Calculated properties

We ran rev-vdW-DF2 on V grown pseudomorphically on clean TiN(111) with Ti termination (remark: the same calculation in r2SCAN+rVV10 missed its lab check on wetting; the program warned about an electronic state; the slab's magnetism may be an artefact) and found that its −E_ads per atom for the first monolayer, relative to free atoms (positive = bound) is 5.01 eV.

When coherently strained Pb on Nb(100) is calculated with rev-vdW-DF2 (remark: the same calculation in r2SCAN+rVV10 missed its lab check on wetting; the program warned about an electronic state), the −E_ads per atom for the first monolayer, relative to free atoms (positive = bound) is 4.13 eV.

We ran PBEsol on coherently strained V on Cu(111) (remark: the same calculation in r2SCAN+rVV10 missed its lab check on wetting; the program warned about an electronic state) and found that its −E_ads per atom for the first monolayer, relative to free atoms (positive = bound) is 5.20 eV.

When pseudomorphic Pd on Au(110) is calculated with RPBE (remark: the same calculation in r2SCAN+rVV10 missed its lab check on wetting), the −E_ads per atom for the first monolayer, relative to free atoms (positive = bound) is 2.94 eV and the subsurface burial energy of the first monolayer, per atom (negative if burial is favored) is -0.24 eV.

We ran r²SCAN+rVV10 on pseudomorphic Pd on Ti(0001) (remark: this method missed its lab check on wetting; the slab's magnetism may be an artefact) and found that its −E_ads per atom for the first monolayer, relative to free atoms (positive = bound) is 5.62 eV and its subsurface burial energy of the first monolayer, per atom (negative if burial is favored) is 0.52 eV.

When a pseudomorphically strained Nb thin film on an adsorbate-free cubic TaN(100) substrate is calculated with rev-vdW-DF2 (remark: the same calculation in r2SCAN+rVV10 missed its lab check on wetting; the program warned about an electronic state; depends on the slab's thickness, as the crystal is unstable; a soft, vacancy-free slab, unlike the real crystal; the slab's layers can slide, which moves energies by 0.2 eV), the −E_ads per atom for the first monolayer, relative to free atoms (positive = bound) is 6.95 eV.

We ran r²SCAN+rVV10 on coherently strained Pd on Ir(111) (remark: this method missed its lab check on wetting) and found that its −E_ads per atom for the first monolayer, relative to free atoms (positive = bound) is 4.76 eV and its subsurface burial energy of the first monolayer, per atom (negative if burial is favored) is 0.58 eV.

We ran PBEsol on coherently strained Nb on Pd(100) (remark: the same calculation in r2SCAN+rVV10 missed its lab check on wetting; the program warned about an electronic state) and found that its −E_ads per atom for the first monolayer, relative to free atoms (positive = bound) is 7.67 eV.

We ran rev-vdW-DF2 on pseudomorphic Pt on Au(100) (remark: the same calculation in r2SCAN+rVV10 missed its lab check on wetting; the program warned about an electronic state) and found that its −E_ads per atom for the first monolayer, relative to free atoms (positive = bound) is 5.18 eV.

When coherently strained Fe on Ag(100) is calculated with r²SCAN+rVV10 in VASP (remark: this method missed its lab check on wetting), the −E_ads per atom for the first monolayer, relative to free atoms (positive = bound) is 3.52 eV and the subsurface burial energy of the first monolayer, per atom (negative if burial is favored) is -0.48 eV.

We ran PBEsol on pseudomorphic Nb on Ti(0001) (remark: the same calculation in r2SCAN+rVV10 missed its lab check on wetting; the program warned about an electronic state; the slab's magnetism may be an artefact) and found that its −E_ads per atom for the first monolayer, relative to free atoms (positive = bound) is 7.47 eV.

When coherently strained Os on Ag(110) is calculated with r²SCAN+rVV10 in VASP (remark: this method missed its lab check on wetting), the −E_ads per atom for the first monolayer, relative to free atoms (positive = bound) is 4.84 eV and the subsurface burial energy of the first monolayer, per atom (negative if burial is favored) is -0.78 eV.

We ran RPBE on the coherent Pd/TiC(100) film-substrate system, with Pd strained to the bare substrate (remark: the same calculation in r2SCAN+rVV10 missed its lab check on wetting) and found that its −E_ads per atom for the first monolayer, relative to free atoms (positive = bound) is 3.04 eV.

When coherently strained Co on Ni(100) is calculated with r²SCAN+rVV10 (remark: this method missed its lab check on wetting), the −E_ads per atom for the first monolayer, relative to free atoms (positive = bound) is 4.88 eV and the subsurface burial energy of the first monolayer, per atom (negative if burial is favored) is -0.09 eV.

We ran r²SCAN+rVV10 on the coherent Pd/ZrN(100) film-substrate system, with Pd strained to the bare substrate (remark: this method missed its lab check on wetting) and found that its −E_ads per atom for the first monolayer, relative to free atoms (positive = bound) is 3.90 eV.

We ran rev-vdW-DF2 on coherently strained Pt on Zn(0001) (remark: the same calculation in r2SCAN+rVV10 missed its lab check on wetting; the program warned about an electronic state) and found that its −E_ads per atom for the first monolayer, relative to free atoms (positive = bound) is 5.85 eV.

When coherently strained Nb on Pt(110) is calculated with PBEsol (remark: the same calculation in r2SCAN+rVV10 missed its lab check on wetting; the program warned about an electronic state), the −E_ads per atom for the first monolayer, relative to free atoms (positive = bound) is 8.60 eV.

When coherently strained Co on Os(0001) is calculated with r²SCAN+rVV10 (remark: this method missed its lab check on wetting), the −E_ads per atom for the first monolayer, relative to free atoms (positive = bound) is 4.96 eV and the subsurface burial energy of the first monolayer, per atom (negative if burial is favored) is 0.56 eV.

When coherently strained Pd on Al(110) is calculated with r²SCAN+rVV10 (remark: this method missed its lab check on wetting), the −E_ads per atom for the first monolayer, relative to free atoms (positive = bound) is 5.72 eV and the subsurface burial energy of the first monolayer, per atom (negative if burial is favored) is -0.10 eV.

When an epitaxial Nb film lattice-matched in plane to single-layer WSe2 is calculated with PBEsol (remark: the same calculation in r2SCAN+rVV10 missed its lab check on wetting; the program warned about an electronic state), the −E_ads per atom for the first monolayer, relative to free atoms (positive = bound) is 5.16 eV.

When the coherent Pb/TaC(100) film-substrate system, with Pb strained to the bare substrate is calculated with rev-vdW-DF2 (remark: the same calculation in r2SCAN+rVV10 missed its lab check on wetting; the program warned about an electronic state), the −E_ads per atom for the first monolayer, relative to free atoms (positive = bound) is 3.14 eV.

When coherently strained Pd on V(110) is calculated with RPBE (remark: the same calculation in r2SCAN+rVV10 missed its lab check on wetting), the −E_ads per atom for the first monolayer, relative to free atoms (positive = bound) is 4.00 eV and the subsurface burial energy of the first monolayer, per atom (negative if burial is favored) is 0.92 eV.

We ran PBEsol on coherently strained Pb on W(100) (remark: the same calculation in r2SCAN+rVV10 missed its lab check on wetting; the program warned about an electronic state) and found that its −E_ads per atom for the first monolayer, relative to free atoms (positive = bound) is 4.69 eV.

We ran r²SCAN+rVV10 on pseudomorphic Co on monolayer h-BN (remark: this method missed its lab check on wetting) and found that its −E_ads per atom for the first monolayer, relative to free atoms (positive = bound) is 3.30 eV.

When a pseudomorphically strained V thin film on face-centered cubic Co(111) is calculated with PBEsol (remark: the same calculation in r2SCAN+rVV10 missed its lab check on wetting; the program warned about an electronic state), the −E_ads per atom for the first monolayer, relative to free atoms (positive = bound) is 5.61 eV.

When coherently strained Nb on Ag(111) is calculated with PBEsol (remark: the same calculation in r2SCAN+rVV10 missed its lab check on wetting; the program warned about an electronic state), the −E_ads per atom for the first monolayer, relative to free atoms (positive = bound) is 6.59 eV.

We ran rev-vdW-DF2 on coherently strained Pb on Mo(100) (remark: the same calculation in r2SCAN+rVV10 missed its lab check on wetting; the program warned about an electronic state) and found that its −E_ads per atom for the first monolayer, relative to free atoms (positive = bound) is 4.24 eV.